Calculated properties

Hf2PbC (space group P63/mmc), (11-20) surface, 6.7 Å film; HSE06; work function 3.52 eV
SnCuSb (space group P3m1, #156), (11$\bar{2}$0) surface plane, 4.0 Å film; PBEsol; work function 4.88 eV
InZnSc (space group P6$_3$mc, #186), (11$\bar{2}$0) surface plane, 6.7 Å film; BEEF-vdW; work function 4.40 eV
InNi$_2$La$_2$ (space group P4/mbm, #127), (100) surface plane, 11.3 Å film; PBEsol; work function 2.73 eV
Co$_2$RuTa (space group I4/mmm, #139), (100) surface plane, 9.2 Å film; HISS; work function 4.39 eV
Ni$_2$CoFe$_2$Mn (space group P4mm, #99), (110) surface plane, 5.2 Å film; PBEsol; work function 4.79 eV
NiSbAs (space group Pmn2$_1$, #31), (100) surface plane, 9.3 Å film; PBEsol; work function 4.72 eV
NiCoSi (space group Pnma, #62), (001) surface plane, 14.0 Å film; optB86b-vdW; work function 4.85 eV
InGeTe$_3$, point defect P$_\text{Te}$ in a sheet, 4.17% P; HSE06; work function 5.54 eV
ZnPdBaSb$_2$ (space group P4/nmm, #129), (110) surface plane, 9.5 Å film; HSE06; work function 3.55 eV
Zr2NbBi (space group P4/mmm), (110) surface, 12.9 Å film; HSE03; work function 4.06 eV
Cu$_4$NiPt$_4$ (space group I4/mmm, #139), (001) surface plane, 7.3 Å film; r2SCAN; work function 5.11 eV
W$_6$Ta (space group I4/mmm, #139), (001) surface plane, 11.1 Å film; r2SCAN; work function 4.08 eV
AlPtRhMn (space group F$\bar{4}$3m, #216), (110) surface plane, 4.3 Å film; r2SCAN; work function 4.69 eV
In$_3$PtSc$_4$ (space group P4/mmm, #123), (110) surface plane, 11.4 Å film; AM05; work function 3.23 eV
NbTa$_{11}$ (space group Cmmm, #65), (010) surface plane, 7.0 Å film; r2SCAN; work function 4.89 eV